With transition-state theory on optB88-vdW//r²SCAN+rVV10 (no better than guessing on published processes), we obtain for the initial uptake of tetrakis(dimethylamido)hafnium after the inhibitor methanesulfonic acid (100 Pa; a layer with a one-molecule gap in each cell wherever it stays) on bare Cu(111) versus amorphous SiO2 with 4.1 OH per nm² (precursor at 10 Pa) (remark: r2SCAN+rVV10 missed its lab check on sticking probabilities; first steps on ideal surfaces, not a film's selectivity; one patch of a glass that a learned potential made; the slab has a lower form; this approach missed its lab check on selectivity; uptake on Cu(111) is rough; uptake on SiO2 is rough) a log10 of the ratio of the uptake rate on Cu(111) to that on SiO₂ at 150 °C of 0.0 and a log10 of the ratio of the uptake rate on Cu(111) to that on SiO₂ at 250 °C of 0.4.